{"compound": "SrLaAgAl", "space_group": "F-43m", "method": "r2SCAN", "volume per atom [Å3/atom]": 29.0}
{"compound": "CdSnSe2", "space_group": "P4/mmm, #123", "method": "rVV10", "formation energy from the elements [eV atom⁻¹]": -0.47}
{"compound": "HfAuLi2", "space_group": "F-43m, #216", "method": "HSE06", "formation energy from the elements [eV atom⁻¹]": -0.15}
{"compound": "NaGaSe2", "space_group": "I-42d", "method": "PBEsol", "harmonic average of the effective mass of holes over crystal directions [m_e]": 0.451, "C11 [GPa]": 63.40, "C12 [GPa]": 25.10, "C13 [GPa]": 25.82, "C33 [GPa]": 24.22}